When HfCuSiAs (P4/nmm) is calculated with r²SCAN, the shear modulus G is 81 GPa and the E-modulus is 203 GPa.

We ran r²SCAN+rVV10 with HSE06 band edges on NaYS<sub>2</sub> (10-14) on Si (110), fit 2 and found that its valence band offset (NaYS<sub>2</sub> relative to Si) is -2.07 eV and its conduction band offset (NaYS<sub>2</sub> relative to Si) is 0.000182 eV.